Q: What does r2SCAN+rVV10 give for BaBe(OH)₄ (space group I4₁/a)?
A: The net magnetic moment is 0.0 μB per atom.

Q: What does r2SCAN+U give for LiNi2O4 (space group Imma) (remark: the magnetic order is undecided)?
A: The largest atomic moment is 1.40 μB, the size of the spin polarisation at Fermi level is 99 % and the lead of parallel spins over the best other order is 18 meV per magnetic atom.

Task: estimate the HSEsol result for Cs₂PdSb₂ (space group Cmcm).
Answer: computed band gap 1.3 eV

Q: What does HSE06 give for BaAlBO₄ (space group F4̄3m)?
A: The formation energy is -2.9 eV per atom.

Task: estimate the r2SCAN+U result for NiMn₂WO₆ (space group R3).
Answer: density 6.67 g/cm³ and energy above competing phases 38 meV/atom

Task: estimate the r2SCAN result for Gd₂MgTe₄ (space group Fd3̄m).
Answer: largest atomic moment 7.03 μB, magnetisation 0.00 T and lead of parallel spins over the best other order -1 meV per magnetic atom

Q: What does r2SCAN give for KMnBr₄ (space group I4₁/a)?
A: The largest atomic moment is 3.68 μB, the magnetisation is 0.00 T and the lead of parallel spins over the best other order is 0.0 meV per magnetic atom.

Q: What does r2SCAN give for Cr3O4 (space group I41/amd)?
A: The net magnetic moment is 0.0 μB per atom.

Task: estimate the r2SCAN+U result for K₄Ni₃F₁₁ (space group Cmmm).
Answer: volume 14 Å³ per atom

Task: estimate the r2SCAN+U result for Na₂MnCl₆ (space group P2₁/c).
Answer: spin polarisation of a current along its best direction 0.0 %, largest altermagnetic splitting 0.00 eV, mean altermagnetic splitting 0.000 eV and lead of the best altermagnetic order over the best other -2.8 meV per magnetic atom

Task: estimate the r2SCAN result for Sc3Zr2Ru2Al3 (space group I4/mmm).
Answer: formation energy -0.5 eV per atom

Task: estimate the r2SCAN result for CsTc₂As₂ (space group I4/mmm) (remark: the magnetic order is undecided).
Answer: largest atomic moment 0.53 μB, magnetisation 0.11 T, size of the spin polarisation at Fermi level 3 % and lead of parallel spins over the best other order 0.0 meV per magnetic atom

Task: estimate the r2SCAN result for CeCoSiH (space group P4/nmm).
Answer: density 6.53 g/cm³, energy above competing phases 4 meV/atom, cohesive energy 4.61 eV/atom and states at Fermi level 0.68 per eV per atom

Q: What does r2SCAN give for Gd2B4C (space group Immm)?
A: The bulk modulus is 159 GPa.

Task: estimate the r2SCAN+rVV10 result for RbRh2NbO6 (space group P6322).
Answer: density 5.00 g/cm³, energy above competing phases 99 meV/atom and cohesive energy 5.39 eV/atom

Q: What does r2SCAN+U fit to orders, Monte Carlo give for TlMnF3 (space group Pm-3m)?
A: The Néel temperature by the fit to orders is 67 K.
When it is measured, the Néel temperature is 76 K (cubic perovskite, magnetostriction temperature dependence).